First-principles data

[r2SCAN+U] zincblende cobalt(II) oxide in F-43m: B/G ratio = 3.88, P-wave velocity VP = 6.06 km s⁻¹, vt = 2.66 km s⁻¹, average speed of sound = 3.00 km s⁻¹, Debye temperature θD = 391 K, glass limit of κ_lat = 1.2 W m-1 K-1 [experiment: CoO (Fm-3m): longitudinal speed of sound 6.56 km/s (293 K), transverse speed of sound 3.32 km/s (293 K); CoO (NaCl type, Fm-3m): Debye temperature 514 K (from elastic constants)]
[r2SCAN meta-GGA] La2FeCo3 in Cmcm: B0 = 68 GPa
[r2SCAN meta-GGA] BaSn(SO4)2 in P-3: energy spacing of the two uppermost valence bands = 1.07 eV
[r2SCAN meta-GGA] SrCu2GaSi in Imm2: D(EF) = 0.36 per eV per atom
[r2SCAN meta-GGA] Sc9HfIn2 in P4/mmm: N(EF) with SOC = 0.77 per eV per atom
[r2SCAN+U+rVV10] Mo6PCl17 in Imm2: zz component of the P electric-field-gradient tensor in its principal axis system = 2.88 ×10²¹ V/m², asymmetry parameter η of the P EFG tensor = 0.45
[r2SCAN+rVV10] Zr3Bi2Sb in Cmcm (remark: metallic, and in good metals electrons carry most of the heat): B/G ratio = 1.64, P-wave velocity VP = 4.38 km s⁻¹, vt = 2.54 km s⁻¹, average speed of sound = 2.82 km s⁻¹, Debye temperature θD = 289 K, glass limit of κ_lat = 0.62 W m-1 K-1
[r2SCAN meta-GGA] Ca2PdGa in P2_1/m: magnetic moment per atom = 0.1 μB/atom
[r2SCAN meta-GGA] strontium monosilicide (SrSi) in Immm: unscreened plasma frequency = 1.55 eV, root-mean-square Fermi velocity = 3.08 ×10⁵ m/s, ρλ = 68.2 ×10⁻¹⁶ Ω m², lowest plasma frequency ωp = 0.97 eV, largest principal plasma frequency = 2.05 eV, ρ × λ (best axis) = 40.4 ×10⁻¹⁶ Ω m²
[r2SCAN meta-GGA] YScAg2 in P4/mmm: zz component of the Y electric-field-gradient tensor in its principal axis system = -3.02 ×10²¹ V/m², asymmetry parameter η of the Y EFG tensor = 0.00, zz component of the Sc electric-field-gradient tensor in its principal axis system = 0.94 ×10²¹ V/m², asymmetry parameter η of the Sc EFG tensor = 0.00, Sc quadrupolar coupling magnitude = 5.03 MHz, position of the highest-frequency peak in the scandium NQR spectrum = 1.08 MHz
[r2SCAN meta-GGA] AmPdH3 in Pm-3m (remark: One compound that might be among its lowest competing phases, Am10Pd21 (structure by analogy, space group C2/m, with 62 atoms in its primitive cell), went uncalculated, so the energy above the hull may be too low): energy above the convex hull = 0.0 meV/atom
[r2SCAN+rVV10] Ba6PdS5 in C2/m: hole effective mass at 7° from [10−1] = 0.95 m₀, m*h,b = 5.3 m₀, hole effective mass at 7° from [101] = 5.8 m₀
[r2SCAN + SOC] ε-indium monoselenide: spin-splitting energy ΔE (VB) = 0.00 meV, conduction-band spin splitting = 0.00 meV
[r2SCAN meta-GGA] KH2PO4 in Fdd2: first-order pressure coefficient of the electronic gap = 153 meV/GPa, calculated slope of Eg versus the natural logarithm of volume = -4.40 eV, calculated slope of the minimum direct gap vs. ln(V/V0) = -4.54 eV, bulk modulus B = 28.8 GPa [experiment: KH2PO4 (tetragonal, I-42d): bulk modulus 27 GPa (298 K, Reuss value from single-crystal elastic constants)]
[r2SCAN+rVV10] AgScSnTe3 in P2_1/m: electron effective mass m* = 0.44 m₀
[r2SCAN meta-GGA] YCu9Si2 in I4_1/amd: unscreened Drude ħω_p = 4.02 eV, smallest eigenvalue of the unscreened plasma frequency tensor = 3.93 eV, lowest volume plasmon energy Ep = 15.32 eV, LSPR quality factor −ε′/ε″ (λ = 633 nm) = 0.39, total solar absorptance of an opaque surface = 34 %, visible transmittance T_vis at a film thickness of 10 nm = 30 %